| Compound | Space group | Functional | Result |
|---|---|---|---|
| AgCl4K3 | R3m | DFT (r2SCAN) | electronic contribution to the dielectric constant 2.54 |
| Li4Zn3Ga | P-4m2 | DFT (r2SCAN) | crystal density 4.30 g/cm³; ΔE vs. competing phases -1 meV per atom; E_coh 1.97 eV atom⁻¹; density of states at the Fermi energy 0.25 per eV per atom |